First-principles data

an adlayer of cod on Al/Cu-terminated θ-CuAl2(101), 1.41 nm² cell, cod: 1,5-cyclooctadiene; RPBE//rev-vdW-DF2 (remark: not checked against measurements; at best metastable in rev-vdW-DF2; a forced packing, past saturation); E_ads per adsorbate at 4.3 nm⁻² (average, negative = bound) 2.21 eV